r2SCAN+SOC predicts that Mg2Ir5CuB2 (P4/mbm, #127) (remark: doubtful) has a density of states within about 0.4 eV of the Fermi level of 0.487 states/eV per atom. As measured, undoped Cu2CdSnS4 (tetragonal, I-42m) has a band gap of 1.39 eV. LC-ωPBE predicts that Mo substituting for Sn in stannite Cu2CdSnS4 (I-42m, #121) (1 out of 5) has a theoretical widest gap near the Fermi level of 6.405 eV, a theoretical gap between filled and empty levels of 6.405 eV, a net spin moment of the cell of 2 μB and a largest spin moment on one atom of 1.699 μB.